DFT results

LAK on r2SCAN geometries gives an O atom (neighbours Zn at 1.92 Å (which has 4 O), In at 2.16 Å (5 O), In at 2.38 Å (4 O), In at 2.41 Å (6 O); 2.63 Å from the defect) at an O vacancy holding one H (charge 0; as H on metal; the missing O was bonded to 2 In and 2 Zn; nearest metals In at 2.1 Å, Zn at 2.4 Å, In at 2.4 Å, Zn at 2.6 Å and Ga at 4.1 Å) in amorphous InGaZnO4 of low density (5.24 g/cm³) (remark: a learned potential made the glass; this form is never the stable one in HSE06) a s-orbital spin population in the atom's PAW sphere of 0.006 electrons and a l = 1 projected spin population in the atom's PAW augmentation sphere of 0.060 electrons.